Computed values

HSE06 run on Ru8GeSi7 (P4/mmm), neutral Si vacancy (site 3 of 5), 32-atom cell finished: average DOS within approximately ±0.4 eV of the Fermi level = 0.159 states/eV per atom
LDA run on tetragonal Mn1 Sc2 Si2 Ti1 (P-4m2), neutral H interstitial defect (H_i), 24-atom supercell finished: average DOS within approximately ±0.4 eV of the Fermi level = 0.776 states/eV per atom, spin polarization ratio near the Fermi energy = -2.69 %, net spin magnetic moment per cell = 4.015 μB, max. atomic spin moment m_s = 1.885 μB